DFT results

ωB97M-V/SMD//B3LYP-D4 predicts that Si-O bond breaking (Ga silicate cluster: Si(OH)₃-OGa(OH)₂(H₂O), attacking species: H2O, solvent: water) (extra explicit H2O: 3, medium: pure water, mechanism: associative) (remark: this method missed its lab check; includes the metal's uptake of water; the metal may hold too few waters; forms with a further bridge, which can be much lower, were left out) has a complexation free energy at 25 °C (reactant complex minus separated reactants) of -14.7 kJ/mol, a free energy of the Si–O bond-forming transition state TS1 relative to the isolated reactants at 25 °C of 48.8 kJ/mol, a Gibbs free energy of the first intermediate (adduct) relative to the separated reactants at 25 °C of 46.6 kJ/mol, a ΔG of TS2 vs. separated reactants (H transfer, 25 °C) of 62.8 kJ/mol, a free energy of intermediate 2 (an adduct) with respect to the isolated reactants at 25 °C of 38.3 kJ/mol and a ΔG(TS3, Si–O cleavage) vs. separated reactants at 25 °C of 47.7 kJ/mol.

LC-ωPBE-D3(BJ)/SMD//B3LYP-D4 predicts that the aqueous oxidation of the Si-H bond of Si(OH)-H on an edge of a ten-atom cage cut from silicon and capped with H, as on a (100) face (a cluster model of silicon) by peracetic acid (with 3 extra water molecules treated explicitly, 1 mol L⁻¹ etchant, oxidation via a multistep mechanism) (remark: this method missed its lab check) has a complexation free energy at 25 °C (reactant complex minus separated reactants) of 13.7 kJ/mol, a Gibbs free energy of the first transition state (Si-O bond formation and 3 H transfers) relative to the separated reactants at 25 °C of 74.8 kJ/mol, a free energy of the adduct intermediate relative to the isolated reactants at 25 °C of 39.1 kJ/mol, a Gibbs energy of the second transition state relative to the separated reactants (H-O forms, Si-H breaks, O-O breaks and 3 H transfers, 25 °C) of 111.4 kJ/mol and a Gibbs free energy change from the separated reactants to the product complex at 25 °C of -424.2 kJ/mol.

LC-ωPBE-D3(BJ)/SMD//B3LYP-D4 gives the cleavage of the Ga–As bond by aqueous OH⁻ in the Ga(OH)₂(H₂O)-AsH₂ cluster model of GaAs (1 further explicit water, etchant at 1 mol/L, hydrolysis) (remark: this method missed its lab check; includes the metal's uptake of water; the metal may hold too few waters; with so few waters the separated reactants lie too high, so the etchant seems too reactive) a complexation free energy at 25 °C (reactant complex minus separated reactants) of -67.0 kJ/mol, a free energy of TS1 (forming Ga-O, breaking Ga-As) relative to isolated reactants at 25 °C of 28.0 kJ/mol, a Gibbs energy of the intermediate relative to the separated reactants (with the bond broken and no new group other than water on the metal, 25 °C) of 9.2 kJ/mol and a Gibbs free energy change from the separated reactants to the product complex at 25 °C of -69.6 kJ/mol.

ωB97M-V/SMD//B3LYP-D4 predicts that F⁻-induced Ge–O bond scission in the GeO₂ model cluster GeCl(OH)₂-OGeH₃ in water (associative attack at 1 molar etchant, with 3 more water molecules included explicitly) (remark: this method missed its lab check) has a complexation free energy at 25 °C (reactant complex minus separated reactants) of 17.3 kJ/mol, a free energy of the Ge–F bond-forming transition state TS1 relative to the isolated reactants at 25 °C of 23.0 kJ/mol, a Gibbs free energy of the first intermediate (adduct) relative to the separated reactants at 25 °C of -10.3 kJ/mol, a ΔG‡(TS2) with respect to the separated reactants for Ge–O bond formation at 25 °C of 27.0 kJ/mol, a free energy of intermediate 2 (an adduct) with respect to the isolated reactants at 25 °C of 16.9 kJ/mol and a relative free energy of TS3 (2 H transfers, 25 °C, isolated reactants = 0) of 52.3 kJ/mol.

r2SCAN-D4/SMD//B3LYP-D4 gives the aqueous cleavage of the Ti-N bond of Ti(OOH)(OH)2-NHTi(OH)3 (a cluster model of titanium nitride in peroxide) by HO2⁻ (keeping its O-O bond) (explicit solvation by 3 further H2O, 1 mol dm⁻³ etchant, mechanism in which the metal first coordinates the new ligand) (remark: this method missed its lab check; includes the metal's uptake of water; the metal may hold too few waters; forms with a further bridge, which can be much lower, were left out) a complexation free energy at 25 °C (reactant complex minus separated reactants) of -36.6 kJ/mol, a Gibbs energy change at 25 °C from the separated reactants to the first intermediate (bond uncleaved, metal bearing a new group other than water) of -31.8 kJ/mol, a Gibbs energy ΔG at 25 °C of transition state 2 (2 hydrogen transfers) referenced to infinitely separated reactants of -14.7 kJ/mol, a ΔG of the second intermediate vs. separated reactants (bond intact, new ligand other than H2O on the metal, 25 °C) of -57.5 kJ/mol, a G(TS3) − ΣG(isolated reactants) for Ti–O bond making with H transfer at 25 °C of -52.5 kJ/mol and a ΔG(separated reactants → Int3, 25 °C) with the bond unbroken and a new metal-bound group other than H₂O of -73.9 kJ/mol.

ωB97M-V/SMD//B3LYP-D4 predicts that F⁻-induced Si–N bond scission in Si(NH₂)(OH)₂-NHSiH₃ (a cluster representing silicon nitride) in water (associative attack at 1 molar etchant, with 3 more water molecules included explicitly) (remark: this method missed its lab check) has a complexation free energy at 25 °C (reactant complex minus separated reactants) of 21.1 kJ/mol, a free energy of the Si–F bond-forming transition state TS1 relative to the isolated reactants at 25 °C of 40.9 kJ/mol, a Gibbs free energy of the first intermediate (adduct) relative to the separated reactants at 25 °C of 34.2 kJ/mol, a ΔG of TS2 vs. separated reactants (H transfer, 25 °C) of 69.2 kJ/mol, a free energy of intermediate 2 (an adduct) with respect to the isolated reactants at 25 °C of 57.5 kJ/mol and a Gibbs free energy of TS3 (H transfer) relative to the separated reactants at 25 °C of 62.5 kJ/mol.

LC-ωPBE-D3(BJ)/SMD//B3LYP-D4 predicts that Y–O bond cleavage in Y(OH)F(H₂O)-OY(OH)₂(H₂O) (a cluster model of Y₂O₃) by HF together with H₃O⁺ in aqueous solution (1 M pre-complexed etchant, +3 explicit H2O, new metal-ligand bond forms first) (remark: this method missed its lab check; includes the metal's uptake of water; the metal may hold too few waters; forms with a further bridge, which can be much lower, were left out) has a complexation free energy at 25 °C (reactant complex minus separated reactants) of -172.2 kJ/mol, a free energy of the Y–F bond-forming transition state TS1 relative to the isolated reactants at 25 °C of -166.8 kJ/mol, a ΔG of the intermediate vs. separated reactants (bond intact, new ligand other than H2O on the metal, 25 °C) of -221.9 kJ/mol and a Gibbs free energy change from the separated reactants to the product complex at 25 °C of -173.8 kJ/mol.

LC-ωPBE-D3(BJ)/SMD//B3LYP-D4 predicts that the aqueous Si-Si bond oxidation reaction SiH(SiH₃)₂-SiH₃ + H₂SO₅ (cluster model of silicon) (one-step oxidation by 1 molar preassociated etchant with 3 added explicit waters) (remark: this method missed its lab check) has a complexation free energy at 25 °C (reactant complex minus separated reactants) of 34.5 kJ/mol, a Gibbs energy of the transition state relative to the separated reactants (2 Si-O bonds form, Si-Si breaks, O-O breaks and 2 H transfers, 25 °C) of 155.6 kJ/mol and a Gibbs free energy change from the separated reactants to the product complex at 25 °C of -456.8 kJ/mol.

LC-ωPBE-D3(BJ)/SMD//B3LYP-D4 predicts that the aqueous cleavage of the Si-O bond of Si(OH)F2-OSiH3 (a cluster model of SiO2) by water (helped by NH3) (3 further explicit waters, etchant at 1 mol/L, associative path) (remark: this method missed its lab check) has a complexation free energy at 25 °C (reactant complex minus separated reactants) of -7.4 kJ/mol, a ΔG‡(TS1) vs. separated reactants (Si–O formation + H transfer, 25 °C) of 37.2 kJ/mol, a free energy of the adduct intermediate relative to the isolated reactants at 25 °C of -21.0 kJ/mol, a free energy of the second transition state (Si–O bond breaking) relative to the isolated reactants at 25 °C of 43.6 kJ/mol and a Gibbs free energy change from the separated reactants to the product complex at 25 °C of 5.0 kJ/mol.

r2SCAN-D4/SMD//B3LYP-D4 gives the attack of OH⁻ on Si(OH)₃-OGa(OH)₂(H₂O) (a cluster representing gallium silicate) that breaks the Si–O bond in water (associative attack at 1 molar etchant, with 3 more water molecules included explicitly) (remark: this method missed its lab check; includes the metal's uptake of water; the metal may hold too few waters; forms with a further bridge, which can be much lower, were left out) a complexation free energy at 25 °C (reactant complex minus separated reactants) of -76.8 kJ/mol, a Gibbs free energy of the first transition state (Si-O bond formation and 2 H transfers) relative to the separated reactants at 25 °C of 20.3 kJ/mol, a free energy of the adduct intermediate relative to the isolated reactants at 25 °C of -24.3 kJ/mol, a free energy of the second transition state (Si–O bond breaking) relative to the isolated reactants at 25 °C of -16.1 kJ/mol and a Gibbs free energy change from the separated reactants to the product complex at 25 °C of -63.2 kJ/mol.

ωB97M-V/SMD//B3LYP-D4 gives the Si(OSiH₃)₂(OH)-NHSiH₃ + F⁻ reaction in water (Si–N cleavage, silicon oxynitride cluster model) (associative attack at 1 molar etchant, with 3 more water molecules included explicitly) (remark: this method missed its lab check) a complexation free energy at 25 °C (reactant complex minus separated reactants) of 22.6 kJ/mol, a free energy of the Si–F bond-forming transition state TS1 relative to the isolated reactants at 25 °C of 34.9 kJ/mol, a Gibbs free energy of the first intermediate (adduct) relative to the separated reactants at 25 °C of 21.8 kJ/mol, a ΔG of TS2 vs. separated reactants (H transfer, 25 °C) of 66.0 kJ/mol, a free energy of intermediate 2 (an adduct) with respect to the isolated reactants at 25 °C of 58.2 kJ/mol and a Gibbs free energy of TS3 (H transfer) relative to the separated reactants at 25 °C of 59.2 kJ/mol.

ωB97M-V/C-PCM//B3LYP-D4 gives the aqueous cleavage of the Ti-N bond of Ti(NH2)3-NHTi(NH2)3 (a cluster model of a nitrogen-rich nitride of Ti) by acid hydrolysis with H3O⁺ (3 further explicit waters, etchant at 1 mol/L, hydrolysis) (remark: this method missed its lab check; includes the metal's uptake of water; the metal may hold too few waters; forms with a further bridge, which can be much lower, were left out) a complexation free energy at 25 °C (reactant complex minus separated reactants) of -430.5 kJ/mol, a G(TS) − ΣG(isolated reactants) for Ti–N bond cleavage at 25 °C of -384.5 kJ/mol and a Gibbs free energy change from the separated reactants to the product complex at 25 °C of -407.5 kJ/mol.

LC-ωPBE-D3(BJ)/SMD//B3LYP-D4 gives the aqueous cleavage of the Hf-O bond of Hf(OH)3-OY(OH)2(H2O) (a cluster model of doped or mixed HfO2) by HCl (1 M pre-complexed etchant, +3 explicit H2O, new metal-ligand bond forms first) (remark: this method missed its lab check; includes the metal's uptake of water; the metal may hold too few waters; forms with a further bridge, which can be much lower, were left out) a complexation free energy at 25 °C (reactant complex minus separated reactants) of -147.4 kJ/mol, a free energy of the Hf–Cl bond-forming transition state TS1 relative to the isolated reactants at 25 °C of -131.8 kJ/mol, a ΔG of the intermediate vs. separated reactants (bond intact, new ligand other than H2O on the metal, 25 °C) of -161.2 kJ/mol, a free energy of the second transition state (Hf–O bond breaking) relative to the isolated reactants at 25 °C of -85.5 kJ/mol and a Gibbs free energy change from the separated reactants to the product complex at 25 °C of -99.7 kJ/mol.

LC-ωPBE-D3(BJ)/SMD//B3LYP-D4 gives the NH₃-aided reaction of Si(NH₂)₂F-NHSiH₃ (SiN cluster model) with liquid water to break the Si-N bond (associative attack at 1 molar etchant, with 3 more water molecules included explicitly) (remark: this method missed its lab check) a complexation free energy at 25 °C (reactant complex minus separated reactants) of 27.0 kJ/mol, a ΔG‡(TS1) vs. separated reactants (Si–O formation + H transfer, 25 °C) of 49.8 kJ/mol, a Gibbs free energy of the first intermediate (adduct) relative to the separated reactants at 25 °C of 20.7 kJ/mol, a free energy of intermediate 2 (an adduct) with respect to the isolated reactants at 25 °C of -19.6 kJ/mol, a relative Gibbs energy of intermediate 3 (adduct, 25 °C, separated reactants = 0) of -1.3 kJ/mol and a free energy of the H-transfer transition state TS4 relative to the isolated reactants at 25 °C of 24.3 kJ/mol.

r2SCAN-D4/SMD//B3LYP-D4 gives the aqueous cleavage of the Sb-O bond of Sb(OH)2-OSb(OH)2 (a cluster model of the native oxide of a III-V compound of Sb) by water (extra explicit H2O: 3, medium: pure water, mechanism: associative) (remark: this method missed its lab check) a complexation free energy at 25 °C (reactant complex minus separated reactants) of 7.7 kJ/mol, a free energy of the Sb–O bond-forming transition state TS1 relative to the isolated reactants at 25 °C of 15.7 kJ/mol, a Gibbs free energy of the first intermediate (adduct) relative to the separated reactants at 25 °C of 9.4 kJ/mol, a free energy of intermediate 2 (an adduct) with respect to the isolated reactants at 25 °C of 51.2 kJ/mol, a relative free energy of TS3 (2 H transfers, 25 °C, isolated reactants = 0) of 51.0 kJ/mol and a relative Gibbs energy of intermediate 3 (adduct, 25 °C, separated reactants = 0) of 14.3 kJ/mol.

ωB97M-V/SMD//B3LYP-D4 predicts that the aqueous cleavage of the In-N bond of InCl2(H2O)-NH2 (a cluster model of InN) by acid hydrolysis with H3O⁺ (3 further explicit waters, etchant at 1 mol/L, hydrolysis) (remark: this method missed its lab check; includes the metal's uptake of water; the metal may hold too few waters) has a complexation free energy at 25 °C (reactant complex minus separated reactants) of -40.1 kJ/mol, a Gibbs energy of the transition state relative to the separated reactants (In-N breaks and H transfer, 25 °C) of 22.1 kJ/mol and a Gibbs free energy change from the separated reactants to the product complex at 25 °C of -13.1 kJ/mol.